{"compound": "CePdGa6", "space_group": "P4/mmm", "method": "r2SCAN", "bare plasma frequency ω_pl [eV]": 4.38, "root-mean-square Fermi velocity [×10⁵ m/s]": 6.70, "resistivity–mean free path product (ρλ) [×10⁻¹⁶ Ω m²]": 18.5, "minimum unscreened plasma frequency [eV]": 3.10, "maximum plasma frequency [eV]": 4.89, "ρλ along the most favorable axis [×10⁻¹⁶ Ω m²]": 15.1}
{"compound": "Sc2Mg2AuCd3", "space_group": "P-4m2", "method": "r2SCAN", "bare plasma frequency ω_pl [eV]": 4.72, "root-mean-square Fermi velocity [×10⁵ m/s]": 7.13, "resistivity–mean free path product (ρλ) [×10⁻¹⁶ Ω m²]": 16.8, "minimum unscreened plasma frequency [eV]": 4.39, "maximum plasma frequency [eV]": 4.87, "ρλ along the most favorable axis [×10⁻¹⁶ Ω m²]": 15.4}
{"compound": "PrBi", "space_group": "Fm-3m", "method": "r2SCAN+rVV10", "bare plasma frequency ω_pl [eV]": 2.26, "root-mean-square Fermi velocity [×10⁵ m/s]": 7.53, "resistivity–mean free path product (ρλ) [×10⁻¹⁶ Ω m²]": 73.9}
{"compound": "CaPd5Sn", "space_group": "P4/mmm", "method": "r2SCAN", "bare plasma frequency ω_pl [eV]": 4.61, "root-mean-square Fermi velocity [×10⁵ m/s]": 7.19, "resistivity–mean free path product (ρλ) [×10⁻¹⁶ Ω m²]": 17.3, "minimum unscreened plasma frequency [eV]": 4.47, "maximum plasma frequency [eV]": 4.87, "ρλ along the most favorable axis [×10⁻¹⁶ Ω m²]": 15.3}
{"compound": "Zr6CuC4", "space_group": "Cmcm", "method": "r2SCAN", "bare plasma frequency ω_pl [eV]": 2.20, "root-mean-square Fermi velocity [×10⁵ m/s]": 2.65, "resistivity–mean free path product (ρλ) [×10⁻¹⁶ Ω m²]": 29.8, "minimum unscreened plasma frequency [eV]": 1.60, "maximum plasma frequency [eV]": 2.77, "ρλ along the most favorable axis [×10⁻¹⁶ Ω m²]": 19.7}
{"compound": "ZrAlSi", "space_group": "Cmcm", "method": "r2SCAN", "bare plasma frequency ω_pl [eV]": 4.51, "root-mean-square Fermi velocity [×10⁵ m/s]": 5.42, "resistivity–mean free path product (ρλ) [×10⁻¹⁶ Ω m²]": 14.4, "minimum unscreened plasma frequency [eV]": 3.94, "maximum plasma frequency [eV]": 5.11, "ρλ along the most favorable axis [×10⁻¹⁶ Ω m²]": 12.1}
{"compound": "LaRh2Zn3", "space_group": "P6/mmm", "method": "r2SCAN", "bare plasma frequency ω_pl [eV]": 4.53, "root-mean-square Fermi velocity [×10⁵ m/s]": 5.26, "resistivity–mean free path product (ρλ) [×10⁻¹⁶ Ω m²]": 13.3, "minimum unscreened plasma frequency [eV]": 3.97, "maximum plasma frequency [eV]": 5.48, "ρλ along the most favorable axis [×10⁻¹⁶ Ω m²]": 9.16}
{"compound": "TbFe2Si2", "space_group": "I4/mmm", "method": "r2SCAN", "bare plasma frequency ω_pl [eV]": 3.94, "root-mean-square Fermi velocity [×10⁵ m/s]": 6.00, "resistivity–mean free path product (ρλ) [×10⁻¹⁶ Ω m²]": 21.9, "minimum unscreened plasma frequency [eV]": 3.43, "maximum plasma frequency [eV]": 4.80, "ρλ along the most favorable axis [×10⁻¹⁶ Ω m²]": 16.7}
{"compound": "Sr2MgPt4Si3", "space_group": "P-4m2", "method": "r2SCAN", "bare plasma frequency ω_pl [eV]": 4.27, "root-mean-square Fermi velocity [×10⁵ m/s]": 4.88, "resistivity–mean free path product (ρλ) [×10⁻¹⁶ Ω m²]": 14.4, "minimum unscreened plasma frequency [eV]": 3.37, "maximum plasma frequency [eV]": 4.66, "ρλ along the most favorable axis [×10⁻¹⁶ Ω m²]": 12.3}
{"compound": "Y2Au2In", "space_group": "P4/mbm", "method": "r2SCAN", "bare plasma frequency ω_pl [eV]": 3.94, "root-mean-square Fermi velocity [×10⁵ m/s]": 4.68, "resistivity–mean free path product (ρλ) [×10⁻¹⁶ Ω m²]": 16.5, "minimum unscreened plasma frequency [eV]": 2.96, "maximum plasma frequency [eV]": 5.41, "ρλ along the most favorable axis [×10⁻¹⁶ Ω m²]": 9.31}
{"compound": "TaPt3", "space_group": "P21/m", "method": "r2SCAN", "bare plasma frequency ω_pl [eV]": 2.62, "root-mean-square Fermi velocity [×10⁵ m/s]": 3.55, "resistivity–mean free path product (ρλ) [×10⁻¹⁶ Ω m²]": 28.4, "minimum unscreened plasma frequency [eV]": 1.99, "maximum plasma frequency [eV]": 3.00, "ρλ along the most favorable axis [×10⁻¹⁶ Ω m²]": 22.8}
{"compound": "CaMgAg4Al2", "space_group": "R-3m", "method": "r2SCAN", "bare plasma frequency ω_pl [eV]": 6.48, "root-mean-square Fermi velocity [×10⁵ m/s]": 9.67, "resistivity–mean free path product (ρλ) [×10⁻¹⁶ Ω m²]": 11.9, "minimum unscreened plasma frequency [eV]": 5.60, "maximum plasma frequency [eV]": 6.87, "ρλ along the most favorable axis [×10⁻¹⁶ Ω m²]": 10.6}